substoichiometric polar Pca2_1 HfO2 with uncompensated oxygen vacancies occupying 1.56% of the O sublattice, clamping: polar-phase (001) plane at +2% biaxial strain, orientation: lowest in energy for this phase, cell: Hf32O63 | r²SCAN (remark: not checked against measurements) | calculated band gap (counting any defect levels): 2.00 eV
clean a-HfO2 surface, reaction Hf(NEtMe)4 → Hf(NEtMe)3* + NEtMe* (Hf(NEtMe)4 = tetrakis(ethylmethylamido)hafnium), 1.19 nm² surface unit cell | optB88-vdW//r²SCAN+rVV10 (remark: r2SCAN+rVV10 missed its lab check on barriers; crowded by its periodic images; one patch of a glass that a learned potential made) | transition-state energy (relative to the separated reactants): -3.22 eV
one Zr atom on a free-standing h-BN monolayer with a four-atom vacancy (one B atom plus its three nearest neighbors removed) | rev-vdW-DF2 on r²SCAN+rVV10 geometries (remark: the same calculation in r2SCAN+rVV10 missed its lab check) | binding energy (at its deepest site, against the free atom, positive if bound): 4.14 eV | energy relative to an adatom on the pristine sheet (at its deepest site): -3.05 eV
dimerized Ge(100)-(2×1) with one terminal Ge-H bond per dimer atom, etch step (*Ge)2(*GeH)GeH + HCl(g) → (*Ge)(*GeH)GeHCl + *GeH (HCl breaking the Ge-Ge back bond), 1.28 nm² supercell | rev-vdW-DF2//r²SCAN+rVV10 (remark: r2SCAN+rVV10 missed its lab check on barriers; a lower path may exist) | activation barrier (from the adsorbed state): 1.28 eV | transition-state energy (relative to the separated reactants): 1.08 eV | reverse barrier: 0.92 eV | overall barrier (largest rise from any state to a later one): 1.28 eV
HZO (P-1), Fe interstitial (Fe_i), chemically ordered alloy | DD-RSH-CAM (remark: a lower state may be missing; less sure for a partly filled d or f shell; this method missed its lab check) | transition level above valence band (+4/+3): 0.96 eV | transition level below conduction band (+4/+3): 5.56 eV | transition level above valence band (+3/+2): 1.91 eV | transition level below conduction band (+3/+2): 4.61 eV | transition level above valence band (+2/+1): 4.83 eV | transition level below conduction band (+2/+1): 1.68 eV
a-SiO2 terminated by OH at an areal density of 4.1 nm⁻², band of the O-H stretch of hydrogen-bonded OH bonded to Si (the highest in wavenumber of 3 such; one mode per cell) at the reacting site before the step O-H* + O-Hf(C5H5)(NMe2)2* → (O)2Hf(C5H5)(NMe2)* + HNMe2 (earlier: HfCp(NMe2)3 binds at O-H and loses NMe2 as HNMe2), 1.5 nm² supercell | PBEsol (remark: not checked against measurements; one small patch, and a learned potential made the glass; rough, from few k-points) | infrared intensity (per cell, summed over both in-plane directions): 970 km/mol
β-silicon nitride, B-C pair (B_Si–C_N), charge +1, spin 1/2, on the N site with 3 Si at a mean 1.73 Å, about C1 symmetry, nucleus: Si with 3 N at 1.71 to 1.73 Å and 1 C at 1.88 Å, 1.88 Å from the atom with the most spin | r²SCAN on HSE06 geometries (remark: the isotropic part lacks core polarization) | isotropic ²⁹Si hyperfine coupling a: 28.7 MHz | axial ²⁹Si hyperfine coupling b (A∥ = a + 2b): -1.85 MHz
oxygen-doped wurtzite AlN (6.25% of the anion sites) with 2.08% compensating cation vacancies, Al47N45O3 cell at zero stress, most favorable ferroelectric switching path found without constraints in 48 formula units | LDA (remark: not checked against measurements) | switching barrier: 84.0 meV per formula unit